DFT results

BaCaZnBi2 in Cmc21 was studied in r2SCAN+rVV10, where its r.m.s. amplitude of vibration of barium parallel to the a axis at 298 K equals 0.112 Å, its rms displacement of Ba along the b axis at 298 K equals 0.109 Å, its rms displacement of Ba along c at 298 K equals 0.146 Å, its r.m.s. amplitude of vibration of calcium parallel to the a axis at 298 K equals 0.109 Å, its rms displacement of Ca along the b axis at 298 K equals 0.126 Å and its rms displacement of Ca along c at 298 K equals 0.105 Å. Within DFT (r2SCAN), HfTeO5 in C2/c is found to have a r.m.s. amplitude of vibration of hafnium parallel to the a axis at 298 K of 0.050 Å, an rms displacement of Hf along the b axis at 298 K of 0.056 Å, an rms displacement of Hf along c at 298 K of 0.063 Å, a r.m.s. amplitude of vibration of tellurium parallel to the a axis at 298 K of 0.044 Å, an rms displacement of Te along the b axis at 298 K of 0.048 Å and an rms displacement of Te along c at 298 K of 0.047 Å. Within r2SCAN+rVV10, MgSb4Te7 in P-3m1 is found to have an rms displacement of Mg along c at 298 K of 0.132 Å, a u$_{rms}$,⊥c(Mg, 298 K) of 0.118 Å, an rms displacement of Sb along c at 298 K of 0.140 Å, a u$_{rms}$,⊥c(Sb, 298 K) of 0.111 Å, an rms displacement of Te along c at 298 K of 0.119 Å and a u$_{rms}$,⊥c(Te, 298 K) of 0.102 Å. Within DFT (r2SCAN), monoclinic Cr2 Hf1 S4 in C2/m is found to have a r.m.s. amplitude of vibration of sulfur parallel to the a axis at 298 K of 0.086 Å, an rms displacement of S along the b axis at 298 K of 0.085 Å and an rms displacement of S along c at 298 K of 0.083 Å. Within r2SCAN+rVV10, pentahydrite (MgSO$_{4}$·5H$_{2}$O) is found to have a r.m.s. amplitude of vibration of sulfur parallel to the a axis at 298 K of 0.096 Å, an rms displacement of S along the b axis at 298 K of 0.100 Å, an rms displacement of S along c at 298 K of 0.098 Å, a r.m.s. amplitude of vibration of oxygen parallel to the a axis at 298 K of 0.131 Å, an rms displacement of O along the b axis at 298 K of 0.138 Å and an rms displacement of O along c at 298 K of 0.134 Å. SnCl2·2H2O in P21/c was studied in r2SCAN+rVV10, where its r.m.s. amplitude of vibration of hydrogen parallel to the a axis at 298 K equals 0.208 Å, its rms displacement of H along the b axis at 298 K equals 0.194 Å, its rms displacement of H along c at 298 K equals 0.210 Å, its r.m.s. amplitude of vibration of chlorine parallel to the a axis at 298 K equals 0.174 Å, its rms displacement of Cl along the b axis at 298 K equals 0.157 Å and its rms displacement of Cl along c at 298 K equals 0.157 Å. Within DFT (r2SCAN), monoclinic Au1 K2 O4 P1 in P2$_{1}$/m is found to have a r.m.s. amplitude of vibration of phosphorus parallel to the a axis at 298 K of 0.123 Å, an rms displacement of P along the b axis at 298 K of 0.105 Å, an rms displacement of P along c at 298 K of 0.096 Å, a r.m.s. amplitude of vibration of oxygen parallel to the a axis at 298 K of 0.156 Å, an rms displacement of O along the b axis at 298 K of 0.141 Å and an rms displacement of O along c at 298 K of 0.123 Å. Within r2SCAN+rVV10, monoclinic Cu1 In1 Se3 Sr1 in P2$_{1}$/m is found to have a r.m.s. amplitude of vibration of indium parallel to the a axis at 298 K of 0.111 Å, an rms displacement of In along the b axis at 298 K of 0.101 Å, an rms displacement of In along c at 298 K of 0.106 Å, a r.m.s. amplitude of vibration of selenium parallel to the a axis at 298 K of 0.105 Å, an rms displacement of Se along the b axis at 298 K of 0.099 Å and an rms displacement of Se along c at 298 K of 0.097 Å. Ca3Ru2O7 in Cmc21 was studied in DFT (r2SCAN), where its r.m.s. amplitude of vibration of calcium parallel to the a axis at 298 K equals 0.077 Å, its rms displacement of Ca along the b axis at 298 K equals 0.089 Å, its rms displacement of Ca along c at 298 K equals 0.085 Å, its r.m.s. amplitude of vibration of ruthenium parallel to the a axis at 298 K equals 0.057 Å, its rms displacement of Ru along the b axis at 298 K equals 0.055 Å and its rms displacement of Ru along c at 298 K equals 0.053 Å. monoclinic ordered Hg$_{0.2}$Cd$_{0.8}$O in C2/m was studied in DFT (r2SCAN), where its r.m.s. amplitude of vibration of oxygen parallel to the a axis at 298 K equals 0.100 Å, its rms displacement of O along the b axis at 298 K equals 0.104 Å and its rms displacement of O along c at 298 K equals 0.099 Å. Within r2SCAN+U, β-U$_{3}$O$_{8}$ is found to have a r.m.s. amplitude of vibration of uranium parallel to the a axis at 298 K of 0.067 Å, an rms displacement of U along the b axis at 298 K of 0.055 Å, an rms displacement of U along c at 298 K of 0.057 Å, a r.m.s. amplitude of vibration of oxygen parallel to the a axis at 298 K of 0.114 Å, an rms displacement of O along the b axis at 298 K of 0.105 Å and an rms displacement of O along c at 298 K of 0.111 Å. Within DFT (r2SCAN), rhombohedral In6 O12 Te1 in R$\bar{3}$ is found to have an rms displacement of In along c at 298 K of 0.067 Å, a u$_{rms}$,⊥c(In, 298 K) of 0.070 Å, an rms displacement of Te along c at 298 K of 0.055 Å, a u$_{rms}$,⊥c(Te, 298 K) of 0.053 Å, an rms displacement of O along c at 298 K of 0.077 Å and a u$_{rms}$,⊥c(O, 298 K) of 0.084 Å. Within DFT (r2SCAN), hexagonal Ba1 Pt1 in P6$_{3}$/mmc is found to have an rms displacement of Ba along c at 298 K of 0.124 Å, a u$_{rms}$,⊥c(Ba, 298 K) of 0.110 Å, an rms displacement of Pt along c at 298 K of 0.103 Å and a u$_{rms}$,⊥c(Pt, 298 K) of 0.114 Å. fergusonite LuNbO$_{4}$ in C2/c was studied in DFT (r2SCAN), where its r.m.s. amplitude of vibration of lutetium parallel to the a axis at 298 K equals 0.066 Å, its rms displacement of Lu along the b axis at 298 K equals 0.065 Å, its rms displacement of Lu along c at 298 K equals 0.067 Å, its r.m.s. amplitude of vibration of niobium parallel to the a axis at 298 K equals 0.061 Å, its rms displacement of Nb along the b axis at 298 K equals 0.068 Å and its rms displacement of Nb along c at 298 K equals 0.058 Å. orthorhombic Be2 H2 P1 Rb1 in Cmcm was studied in DFT (r2SCAN), where its r.m.s. amplitude of vibration of phosphorus parallel to the a axis at 298 K equals 0.129 Å, its rms displacement of P along the b axis at 298 K equals 0.106 Å, its rms displacement of P along c at 298 K equals 0.105 Å, its r.m.s. amplitude of vibration of hydrogen parallel to the a axis at 298 K equals 0.164 Å, its rms displacement of H along the b axis at 298 K equals 0.199 Å and its rms displacement of H along c at 298 K equals 0.146 Å. orthorhombic B5 Ba3 O14 P1 Zn1 in Pmn2$_{1}$ was studied in DFT (r2SCAN), where its r.m.s. amplitude of vibration of boron parallel to the a axis at 298 K equals 0.073 Å, its rms displacement of B along the b axis at 298 K equals 0.081 Å, its rms displacement of B along c at 298 K equals 0.078 Å, its r.m.s. amplitude of vibration of phosphorus parallel to the a axis at 298 K equals 0.073 Å, its rms displacement of P along the b axis at 298 K equals 0.075 Å and its rms displacement of P along c at 298 K equals 0.080 Å.